Relaxed structures from a DFT study of Si on C's site at the Si core of the 90° Shockley partial in SiC (F-43m)

They can include metastable forms and reference structures, such as a clean host or a free molecule. Learned potentials proposed many of the starting structures, and made any amorphous part.

The defect in the dipole's cell (C287Si289, charge -2), relaxed in r2SCAN:
576
Lattice="15.0888 -15.1411 0.0158 16.9147 15.1411 -0.0209 0 0 12.3218" pbc="T T T"
C 8.441 -7.897 0.014
C 15.647 -5.364 0.005
C 20.924 -5.376 0.006
Si 22.695 -4.782 0.022
Si 6.592 -4.698 0.005
Si 17.432 -4.727 0.003
C 22.753 -2.898 0.024
C 27.842 -2.92 0.007
C 17.549 -2.842 0
Si 2.858 -2.193 0.009
C 2.607 -0.304 0.028
C 14.323 -0.308 0.003
Si 0.803 0.323 0.002
C 16.292 2.218 -0.002
C 27.264 2.153 0.004
Si 18.089 2.845 -0.006
Si 29.04 2.825 -0.008
Si 12.831 2.895 0
C 18.158 4.738 0
C 23.548 4.678 0.028
C 12.868 4.764 0.005
Si 25.349 5.322 0.003
Si 14.633 5.375 0.003
Si 19.951 5.354 0.004
C 9.337 7.243 -0.003
C 14.635 7.255 0.006
C 19.964 7.255 0.002
Si 11.102 7.85 0.019
Si 16.4 7.885 0
Si 21.752 7.885 0.007
C 11.079 9.713 0.047
C 16.359 9.774 -0.004
C 21.722 9.791 -0.005
Si 12.824 10.352 0.005
Si 18.122 10.408 -0.008
C 18.018 12.299 -0.015
Si 14.465 12.905 -0.018
Si 10.927 0.486 0.146
Si 23.539 2.754 0.064
Si 24.52 -2.324 0.171
C 25.057 -0.5 0.605
Si 8.809 0.478 1.155
C 26.59 -0.497 1.316
Si 9.45 -2.678 1.405
C 13.048 -12.94 1.546
Si 14.808 -12.294 1.549
C 14.734 -10.408 1.547
C 20.025 -10.359 1.529
Si 16.501 -9.767 1.546
C 11.132 -7.904 1.546
C 16.487 -7.883 1.545
C 21.772 -7.877 1.537
Si 12.928 -7.257 1.548
Si 23.542 -7.291 1.55
Si 18.256 -7.243 1.543
C 7.509 -5.355 1.548
C 12.972 -5.357 1.548
C 18.29 -5.365 1.543
Si 9.364 -4.884 1.504
Si 14.779 -4.726 1.546
Si 20.062 -4.746 1.546
C 20.153 -2.865 1.539
C 14.904 -2.836 1.549
Si 16.713 -2.199 1.541
Si 11.602 -2.067 1.539
C 22.176 -0.379 1.49
C 16.955 -0.313 1.527
Si 18.771 0.315 1.498
Si 30.168 0.31 1.51
C 3.254 2.233 1.531
C 13.673 2.244 1.543
C 18.968 2.204 1.529
C 8.448 2.309 1.458
Si 20.794 2.804 1.533
Si 4.974 2.915 1.514
Si 10.2 2.941 1.523
Si 15.446 2.86 1.541
C 15.504 4.746 1.543
C 20.845 4.707 1.543
C 26.243 4.659 1.538
C 10.218 4.794 1.537
Si 6.693 5.408 1.505
Si 11.99 5.378 1.544
Si 17.282 5.371 1.541
C 22.652 7.233 1.549
C 17.291 7.263 1.541
Si 13.747 7.87 1.547
Si 19.07 7.891 1.541
C 13.71 9.748 1.549
C 19.036 9.789 1.536
Si 15.459 10.392 1.536
Si 20.815 10.431 1.535
C 15.364 12.279 1.524
Si 17.1 12.929 1.523
C 16.881 14.821 1.517
Si 11.131 -9.814 1.551
Si 7.523 -7.267 1.558
C 23.539 -5.444 1.559
Si 25.287 -4.839 1.625
C 3.808 -2.809 1.556
Si 21.922 -2.267 1.554
Si 26.961 -2.332 1.554
Si 5.588 -2.134 1.567
C 5.332 -0.245 1.603
C 11.831 -0.226 1.604
Si 3.473 0.348 1.561
Si 13.562 0.364 1.567
Si 26.264 2.724 1.552
Si 22.647 5.318 1.568
C 11.987 7.242 1.556
C 25.261 -2.996 1.715
C 24.383 2.106 1.656
Si 23.919 0.233 1.868
C 9.088 -0.24 2.922
C 29.274 -0.34 3.009
Si 21.342 0.272 3.02
Si 27.398 0.262 2.963
Si 7.578 2.95 3.008
C 7.577 4.805 3.038
C 15.71 -12.926 3.087
Si 17.459 -12.282 3.09
C 12.049 -10.431 3.089
C 17.391 -10.4 3.085
Si 13.83 -9.782 3.087
Si 19.144 -9.752 3.079
C 8.44 -7.897 3.098
C 13.822 -7.891 3.086
C 19.127 -7.883 3.082
Si 10.248 -7.264 3.101
Si 15.604 -7.252 3.085
Si 20.89 -7.267 3.079
C 10.275 -5.358 3.1
C 15.647 -5.366 3.085
C 20.9 -5.412 3.084
Si 22.665 -4.842 3.092
Si 12.095 -4.708 3.089
Si 17.431 -4.727 3.083
Si 6.642 -4.649 3.099
C 22.676 -3.017 3.089
C 27.844 -2.906 3.102
C 12.247 -2.804 3.133
C 17.546 -2.845 3.083
C 6.569 -2.672 3.132
Si 2.854 -2.197 3.091
Si 14.084 -2.19 3.114
Si 19.329 -2.217 3.078
C 2.617 -0.304 3.085
C 14.334 -0.305 3.119
C 19.555 -0.33 3.058
Si 0.816 0.324 3.068
Si 16.13 0.325 3.091
Si 10.881 0.359 3.099
C 11.019 2.249 3.063
C 16.3 2.217 3.08
C 21.662 2.159 3.097
C 27.24 2.158 3.064
C 5.818 2.358 3.064
Si 18.096 2.843 3.075
Si 29.028 2.815 3.06
Si 12.8 2.858 3.078
C 12.85 4.74 3.085
C 18.164 4.739 3.079
C 23.546 4.678 3.129
Si 25.349 5.319 3.087
Si 9.342 5.4 3.072
Si 14.624 5.363 3.083
Si 19.958 5.357 3.083
C 14.629 7.246 3.085
C 9.336 7.253 3.082
C 19.973 7.265 3.081
Si 11.105 7.845 3.102
Si 16.396 7.881 3.081
Si 21.766 7.899 3.085
C 11.088 9.698 3.129
C 16.356 9.77 3.077
C 21.752 9.826 3.077
Si 12.823 10.355 3.094
Si 18.119 10.405 3.074
C 18.015 12.296 3.064
Si 14.459 12.914 3.055
Si 8.463 -2.052 3.222
Si 6.01 0.506 3.215
Si 23.529 2.757 3.186
Si 24.355 -2.347 3.267
C 23.85 -0.515 3.729
Si 8.105 0.542 4.264
C 22.311 -0.499 4.405
C 26.733 -0.384 4.547
C 13.034 -12.943 4.621
Si 14.803 -12.3 4.626
C 14.731 -10.412 4.627
C 20.025 -10.359 4.628
Si 11.15 -9.793 4.634
Si 16.499 -9.77 4.625
C 11.146 -7.897 4.634
C 16.485 -7.887 4.625
C 21.774 -7.876 4.619
Si 12.936 -7.252 4.627
Si 23.543 -7.281 4.637
Si 7.544 -7.235 4.638
Si 18.253 -7.247 4.622
C 12.977 -5.358 4.626
C 18.286 -5.372 4.624
C 23.541 -5.427 4.644
C 7.547 -5.302 4.635
Si 20.057 -4.758 4.622
Si 9.366 -4.669 4.629
Si 14.783 -4.729 4.629
C 20.139 -2.887 4.621
C 3.777 -2.832 4.635
C 14.921 -2.845 4.641
Si 21.906 -2.324 4.612
Si 26.955 -2.275 4.631
Si 16.719 -2.201 4.629
Si 5.532 -2.146 4.649
C 16.959 -0.316 4.627
Si 3.41 0.34 4.645
Si 13.458 0.341 4.647
Si 18.752 0.319 4.607
Si 30.147 0.307 4.569
C 3.249 2.233 4.619
C 13.646 2.225 4.621
C 18.958 2.21 4.619
C 8.432 2.346 4.556
Si 15.434 2.846 4.618
Si 20.778 2.822 4.622
Si 26.334 2.804 4.638
Si 4.974 2.916 4.617
Si 10.197 2.908 4.601
C 15.498 4.737 4.622
C 20.843 4.724 4.627
C 26.278 4.704 4.623
C 10.215 4.773 4.61
Si 22.647 5.341 4.648
Si 6.695 5.405 4.591
Si 11.986 5.37 4.627
Si 17.279 5.364 4.62
C 11.986 7.237 4.639
C 17.288 7.257 4.62
C 22.664 7.26 4.63
Si 13.747 7.865 4.627
Si 19.068 7.885 4.62
C 13.713 9.74 4.628
C 19.03 9.78 4.614
Si 15.458 10.394 4.616
Si 20.806 10.42 4.617
C 15.362 12.284 4.601
Si 17.101 12.931 4.602
C 16.882 14.823 4.581
Si 25.297 -4.827 4.684
C 25.276 -2.976 4.74
C 9.402 -2.733 4.694
Si 11.315 -2.146 4.66
C 5.152 -0.278 4.681
C 11.591 -0.263 4.697
C 24.555 2.139 4.742
Si 24.986 0.259 4.954
C 7.819 -0.275 5.969
Si 8.324 -2.135 6.134
C 19.646 -0.334 6.104
C 29.356 -0.343 6.124
Si 21.516 0.264 6.05
Si 27.563 0.261 6.081
C 21.694 2.162 6.138
C 5.869 2.264 6.142
Si 7.584 2.948 6.104
C 7.574 4.801 6.129
Si 9.343 5.391 6.149
C 18.015 12.298 6.148
Si 14.463 12.905 6.142
C 15.703 -12.927 6.168
Si 17.451 -12.28 6.169
C 12.055 -10.425 6.173
C 17.39 -10.395 6.165
Si 13.834 -9.779 6.17
Si 19.142 -9.735 6.159
C 8.443 -7.883 6.178
C 13.824 -7.888 6.168
C 19.133 -7.865 6.161
Si 15.607 -7.252 6.167
Si 10.243 -7.246 6.166
Si 20.901 -7.247 6.16
C 15.649 -5.367 6.169
C 20.925 -5.376 6.165
C 10.275 -5.334 6.155
Si 22.696 -4.782 6.182
Si 6.599 -4.692 6.175
Si 12.096 -4.716 6.164
Si 17.433 -4.728 6.166
C 22.754 -2.898 6.184
C 27.84 -2.92 6.167
C 6.516 -2.798 6.176
C 12.207 -2.826 6.166
C 17.553 -2.843 6.167
Si 2.854 -2.195 6.176
Si 14.049 -2.199 6.167
Si 19.343 -2.214 6.155
C 2.603 -0.306 6.189
C 14.307 -0.314 6.167
Si 0.801 0.322 6.162
Si 16.106 0.325 6.154
Si 6.044 0.367 6.176
C 16.287 2.215 6.16
C 27.264 2.154 6.166
C 11.074 2.346 6.154
Si 18.087 2.844 6.156
Si 23.541 2.758 6.226
Si 29.04 2.825 6.155
Si 12.831 2.896 6.161
C 18.158 4.738 6.162
C 23.551 4.684 6.19
C 12.869 4.764 6.167
Si 25.351 5.331 6.166
Si 14.633 5.374 6.164
Si 19.952 5.356 6.166
C 9.337 7.245 6.158
C 14.635 7.254 6.167
C 19.967 7.257 6.163
Si 11.102 7.851 6.18
Si 16.4 7.885 6.161
Si 21.757 7.89 6.168
C 11.078 9.714 6.208
C 16.358 9.773 6.157
C 21.728 9.794 6.158
Si 12.823 10.352 6.166
Si 18.121 10.408 6.154
Si 24.52 -2.323 6.331
Si 10.923 0.496 6.3
C 25.058 -0.5 6.766
Si 8.821 0.512 7.324
C 26.591 -0.497 7.477
C 9.415 -2.736 7.616
C 8.448 2.327 7.625
C 13.049 -12.942 7.705
Si 14.808 -12.295 7.708
C 14.736 -10.409 7.707
C 20.024 -10.358 7.688
Si 11.131 -9.808 7.711
Si 16.502 -9.768 7.706
C 11.132 -7.894 7.707
C 16.49 -7.885 7.705
C 21.77 -7.873 7.697
Si 12.93 -7.254 7.709
Si 23.542 -7.289 7.711
Si 7.545 -7.23 7.72
Si 18.258 -7.244 7.703
C 12.969 -5.357 7.709
C 18.293 -5.367 7.704
C 23.539 -5.443 7.72
C 7.549 -5.296 7.71
Si 9.372 -4.665 7.674
Si 14.776 -4.729 7.706
Si 20.064 -4.746 7.706
C 20.157 -2.866 7.7
C 3.81 -2.809 7.716
C 14.891 -2.839 7.71
Si 21.925 -2.267 7.714
Si 26.961 -2.332 7.715
Si 11.35 -2.152 7.689
Si 16.706 -2.201 7.702
Si 5.597 -2.141 7.73
C 22.178 -0.378 7.651
C 16.948 -0.315 7.688
Si 3.468 0.347 7.719
Si 13.514 0.327 7.723
Si 18.768 0.315 7.659
Si 30.167 0.309 7.67
C 3.253 2.233 7.69
C 13.654 2.221 7.703
C 18.968 2.205 7.69
Si 26.264 2.727 7.713
Si 15.434 2.848 7.702
Si 20.796 2.808 7.694
Si 4.974 2.914 7.672
Si 10.204 2.948 7.686
C 15.5 4.738 7.704
C 20.85 4.714 7.704
C 26.244 4.664 7.699
C 10.219 4.798 7.699
Si 22.655 5.332 7.729
Si 6.69 5.414 7.666
Si 11.992 5.379 7.706
Si 17.279 5.367 7.702
C 11.987 7.243 7.718
C 17.291 7.261 7.702
C 22.667 7.256 7.711
Si 13.747 7.87 7.708
Si 19.071 7.891 7.702
C 13.71 9.747 7.709
C 19.036 9.789 7.697
Si 15.457 10.392 7.697
Si 20.816 10.433 7.696
C 15.36 12.278 7.684
Si 17.094 12.929 7.683
C 16.878 14.82 7.676
Si 25.288 -4.838 7.786
C 5.319 -0.252 7.766
C 11.765 -0.296 7.754
C 24.384 2.109 7.817
C 25.262 -2.996 7.876
Si 23.92 0.234 8.029
C 9.096 -0.267 9.051
Si 27.397 0.262 9.123
C 15.708 -12.926 9.247
Si 17.456 -12.281 9.249
C 12.052 -10.435 9.244
C 17.39 -10.399 9.245
Si 13.832 -9.784 9.246
Si 19.143 -9.751 9.239
C 13.825 -7.893 9.244
C 19.127 -7.882 9.242
Si 15.606 -7.254 9.244
Si 20.89 -7.265 9.241
Si 10.241 -7.238 9.243
C 15.65 -5.369 9.243
C 20.901 -5.411 9.246
C 10.262 -5.311 9.231
Si 12.086 -4.707 9.248
Si 17.433 -4.729 9.242
C 17.55 -2.846 9.236
Si 2.843 -2.196 9.242
Si 19.331 -2.217 9.236
Si 8.611 -2.102 9.16
C 2.607 -0.304 9.241
C 19.556 -0.33 9.216
C 29.274 -0.34 9.171
Si 0.811 0.324 9.227
Si 16.116 0.322 9.247
Si 21.342 0.273 9.179
C 11.019 2.241 9.221
C 16.294 2.214 9.239
C 27.24 2.158 9.224
C 5.813 2.367 9.222
Si 18.093 2.842 9.234
Si 29.029 2.813 9.218
Si 12.798 2.852 9.238
Si 7.572 2.965 9.167
C 12.849 4.736 9.245
C 18.164 4.738 9.239
C 7.574 4.815 9.199
Si 25.351 5.327 9.247
Si 9.342 5.402 9.234
Si 14.623 5.36 9.243
Si 19.959 5.359 9.243
C 14.628 7.244 9.246
C 9.336 7.255 9.243
C 19.976 7.267 9.241
Si 16.396 7.88 9.241
Si 21.77 7.905 9.246
C 16.355 9.769 9.237
C 21.758 9.832 9.237
Si 18.117 10.405 9.233
C 18.008 12.295 9.221
Si 14.458 12.914 9.216
C 8.443 -7.886 9.257
Si 22.665 -4.841 9.253
Si 6.65 -4.634 9.254
C 22.677 -3.016 9.25
C 27.843 -2.906 9.263
C 12.175 -2.809 9.258
C 6.63 -2.665 9.251
Si 14.042 -2.192 9.251
C 14.311 -0.311 9.274
Si 10.877 0.349 9.256
C 21.663 2.161 9.257
Si 23.53 2.76 9.346
C 23.548 4.683 9.289
Si 11.105 7.846 9.263
C 11.087 9.699 9.29
Si 12.823 10.355 9.255
Si 24.356 -2.347 9.429
Si 5.997 0.514 9.358
C 23.85 -0.515 9.89
Si 8.091 0.549 10.371
C 22.311 -0.499 10.565
C 9.395 -2.739 10.73
C 26.733 -0.384 10.709
Si 30.147 0.307 10.73
C 8.434 2.346 10.696
C 16.882 14.823 10.743
C 13.034 -12.944 10.781
Si 14.802 -12.3 10.787
C 14.731 -10.412 10.788
C 20.023 -10.353 10.788
Si 11.152 -9.797 10.783
Si 16.499 -9.77 10.786
C 11.149 -7.905 10.769
C 16.485 -7.887 10.786
C 21.773 -7.874 10.782
Si 12.937 -7.254 10.781
Si 23.543 -7.28 10.798
Si 7.543 -7.236 10.799
Si 18.253 -7.247 10.783
C 12.979 -5.359 10.779
C 18.286 -5.372 10.784
C 23.541 -5.427 10.806
C 7.546 -5.302 10.794
Si 20.057 -4.758 10.783
Si 25.297 -4.827 10.845
Si 9.364 -4.674 10.779
Si 14.784 -4.729 10.782
C 20.139 -2.887 10.781
C 3.769 -2.83 10.772
C 14.923 -2.845 10.771
Si 21.906 -2.323 10.772
Si 26.956 -2.275 10.793
Si 11.316 -2.151 10.815
Si 16.72 -2.201 10.774
Si 5.519 -2.141 10.766
C 5.141 -0.271 10.825
C 16.957 -0.316 10.78
Si 3.401 0.343 10.798
Si 13.456 0.339 10.809
Si 18.751 0.319 10.763
C 3.244 2.235 10.778
C 13.645 2.223 10.783
C 18.958 2.21 10.777
Si 15.433 2.846 10.779
Si 20.778 2.822 10.782
Si 26.334 2.803 10.797
Si 4.967 2.924 10.774
Si 10.198 2.904 10.757
C 15.497 4.736 10.782
C 20.843 4.724 10.788
C 26.279 4.703 10.78
C 10.216 4.771 10.769
Si 22.647 5.34 10.809
Si 6.694 5.408 10.753
Si 11.986 5.369 10.787
Si 17.278 5.364 10.78
C 11.986 7.236 10.799
C 17.288 7.257 10.78
C 22.663 7.26 10.791
Si 13.747 7.864 10.788
Si 19.067 7.885 10.78
C 13.713 9.74 10.788
C 19.029 9.78 10.774
Si 15.458 10.393 10.776
Si 20.805 10.421 10.773
C 15.362 12.284 10.762
Si 17.1 12.931 10.761
C 25.276 -2.976 10.901
C 11.589 -0.268 10.859
C 24.555 2.139 10.902
Si 24.986 0.259 11.115
Si 8.16 -2.04 12.058
C 7.775 -0.206 12.064
Si 21.515 0.262 12.21
Si 27.563 0.261 12.242
C 15.703 -12.927 12.329
Si 17.451 -12.28 12.331
C 12.053 -10.425 12.33
C 17.39 -10.395 12.328
Si 13.833 -9.779 12.33
Si 19.142 -9.734 12.322
C 13.821 -7.887 12.327
C 19.132 -7.864 12.324
Si 10.254 -7.284 12.304
Si 15.605 -7.25 12.327
Si 20.901 -7.247 12.322
C 10.295 -5.401 12.275
Si 12.107 -4.721 12.322
C 6.446 -2.798 12.292
C 12.28 -2.823 12.295
Si 14.092 -2.198 12.304
Si 19.34 -2.214 12.313
C 19.645 -0.334 12.263
C 29.357 -0.343 12.286
Si 16.116 0.328 12.311
Si 6.02 0.393 12.317
C 21.692 2.16 12.299
C 5.859 2.278 12.298
C 11.071 2.339 12.314
Si 7.585 2.937 12.259
C 7.575 4.794 12.287
Si 9.343 5.388 12.308
